First-principles data

Crystal  System  Theory  Remark  2p binding-energy shift of V with respect to vanadium (V) on a Si site, q = +1 [eV]  Initial-state term of the V 2p core-level shift with respect to vanadium (V, not a vacancy) on an Si site at charge +1 [eV]  Final-state (screening) contribution to the V 2p core-level shift relative to substitutional vanadium (V, not a vacancy) on the Si site at charge +1 [eV]
4H-carborundum  complex of vanadium incorporated on the Si sublattice and B incorporated on the Si sublattice, 4H polytype, charge 0, on the Si site with 4 C at 1.89 to 1.90 Å and the Si site with 4 C at 1.88 to 1.89 Å, atom: V with 4 C at 1.90 to 1.96 Å, part of the defect  r²SCAN ΔSCF  such values missed their lab check, which had only other elements  -0.46  -0.44  -0.02